Computed values

We ran DFT-PBEsol on GeSi2C2Sn (P3m1) and found that its lowest q = 0 optical phonon frequency ν_opt (minus sign if imaginary) is 49.33 cm^-1.
When Li2GeO3 (Cmc21) is calculated with rigid-ion Morse (force field), the lowest q = 0 optical phonon frequency ν_opt (minus sign if imaginary) is 130.1 cm^-1.
When SnSiGe2 (P3m1) (-2.4% uniaxial strain along [11-20]) is calculated with GFN1-xTB (tight binding), the lowest q = 0 optical phonon frequency ν_opt (minus sign if imaginary) is 26.69 cm^-1.
When chalcopyrite ZnSiAs2 (I-42d) (-3% equibiaxial strain in (100), other strain components zero) is calculated with DFT-PBEsol, the lowest q = 0 optical phonon frequency ν_opt (minus sign if imaginary) is 60.61 cm^-1.
When ordered GaSe0.75S0.25 (P3m1) (-3.6% (0001) biaxial strain) is calculated with SevenNet-l3i5+D3(BJ) (machine-learned potential), the lowest q = 0 optical phonon frequency ν_opt (minus sign if imaginary) is 17.02 cm^-1.
When ordered Sn0.5Ge0.5O2 (Cmmm) (+1.8% shear, axes [001] and [010]) is calculated with DFT-PBEsol, the lowest q = 0 optical phonon frequency ν_opt (minus sign if imaginary) is 116.0 cm^-1.
When a sheet of InGaS2 is calculated with DFT-PBEsol, the lowest q = 0 optical phonon frequency ν_opt (minus sign if imaginary) is 53.79 cm^-1.
We ran PET-OMat-S (machine-learned potential) on PtNi3GeSi3 (Pm) and found that its lowest q = 0 optical phonon frequency ν_opt (minus sign if imaginary) is 95.17 cm^-1.
When TiSiO4 (Cmmm) is calculated with SevenNet-0 (machine-learned potential), the lowest q = 0 optical phonon frequency ν_opt (minus sign if imaginary) is 163.4 cm^-1.
When CaTiO3 (P4mm) (same cell size and shape as PbTiO3) is calculated with MACE-MPA-0+D3(BJ) (machine-learned potential), the lowest q = 0 optical phonon frequency ν_opt (minus sign if imaginary) is 125.5 cm^-1.
We ran Stillinger-Weber (force field) on Cd4Zn2S5Te (P3m1) (at 2 gigapascals) and found that its lowest q = 0 optical phonon frequency ν_opt (minus sign if imaginary) is 42.28 cm^-1.
We ran PBE+D3(BJ) on HfZrS2Se2 (P-3m1) (+2% equibiaxial strain in (0001), other strain components zero) and found that its lowest q = 0 optical phonon frequency ν_opt (minus sign if imaginary) is 24.62 cm^-1.
When fluorite-type CoSi2 (+2% (001) biaxial strain) is calculated with PET-OMat-S (machine-learned potential), the lowest q = 0 optical phonon frequency ν_opt (minus sign if imaginary) is 286.2 cm^-1.
We ran GFN1-xTB (tight binding) on ordered Ga0.5Al0.5P (P-4m2) and found that its lowest q = 0 optical phonon frequency ν_opt (minus sign if imaginary) is 106.0 cm^-1.
When SnGe (Pmma) is calculated with GFN1-xTB (tight binding), the lowest q = 0 optical phonon frequency ν_opt (minus sign if imaginary) is 23.33 cm^-1.
When InAlS3 (R3c) is calculated with MACE-MPA-0 (machine-learned potential), the lowest q = 0 optical phonon frequency ν_opt (minus sign if imaginary) is 79.67 cm^-1.
We ran MACE-MPA-0 (machine-learned potential) on a two-dimensional crystal of TaWS4 (-0.75% in-plane uniaxial strain perpendicular to the shortest lattice vector) and found that its lowest q = 0 optical phonon frequency ν_opt (minus sign if imaginary) is 76.50 cm^-1.
When ordered Ga0.5Al0.5As (P3m1) is calculated with DFT-PBEsol, the lowest q = 0 optical phonon frequency ν_opt (minus sign if imaginary) is 40.94 cm^-1.
When NiB (P6_3/mmc) is calculated with PET-OMat-S (machine-learned potential), the lowest q = 0 optical phonon frequency ν_opt (minus sign if imaginary) is 200.7 cm^-1.
We ran MACE-MPA-0 (machine-learned potential) on TaMo7 (C2/m) and found that its lowest q = 0 optical phonon frequency ν_opt (minus sign if imaginary) is 146.3 cm^-1.
When CoSO4 (Cmcm) is calculated with DFT-r2SCAN, the lowest q = 0 optical phonon frequency ν_opt (minus sign if imaginary) is 114.3 cm^-1.
We ran SevenNet-l3i5 (machine-learned potential) on HfTaC2 (P4/mmm) and found that its lowest q = 0 optical phonon frequency ν_opt (minus sign if imaginary) is 124.4 cm^-1.
We ran PBEsol+D3 on a sheet of InGaTe2 and found that its lowest q = 0 optical phonon frequency ν_opt (minus sign if imaginary) is 36.11 cm^-1.
When delafossite YCuO2 (R-3m) (-0.5% uniaxial strain along [0001]) is calculated with DFT-PBE, the lowest q = 0 optical phonon frequency ν_opt (minus sign if imaginary) is 120.7 cm^-1.
When FePdAgIn (F-43m) (at 4 gigapascals) is calculated with DFT-PBEsol, the lowest q = 0 optical phonon frequency ν_opt (minus sign if imaginary) is 125.4 cm^-1.
When Sr4ScNbO8 (C2/m) is calculated with SevenNet-l3i5 (machine-learned potential), the lowest q = 0 optical phonon frequency ν_opt (minus sign if imaginary) is -92.65 cm^-1.
When zinc-blende AlAs (F-43m) (-3% equibiaxial strain in (001), other strain components zero) is calculated with LAK, the lowest q = 0 optical phonon frequency ν_opt (minus sign if imaginary) is 386.6 cm^-1.
We ran DFT-PBE on Ba2BiPbS6 (C2/m) and found that its lowest q = 0 optical phonon frequency ν_opt (minus sign if imaginary) is -62.56 cm^-1.
When theta-TaN is calculated with SevenNet-0 (machine-learned potential), the lowest q = 0 optical phonon frequency ν_opt (minus sign if imaginary) is 422.9 cm^-1.
When a sheet of BN (+0.75% biaxial strain in its plane) is calculated with GFN1-xTB (tight binding), the lowest q = 0 optical phonon frequency ν_opt (minus sign if imaginary) is 701.8 cm^-1.
When Hf2ZrCr2N5 (R3m) is calculated with MACE-MPA-0 (machine-learned potential), the lowest q = 0 optical phonon frequency ν_opt (minus sign if imaginary) is 77.99 cm^-1.
We ran DFT (LDA) on a two-dimensional crystal of BiSbSeTe2 (isotropic in-plane strain of +4%) and found that its lowest q = 0 optical phonon frequency ν_opt (minus sign if imaginary) is 43.25 cm^-1.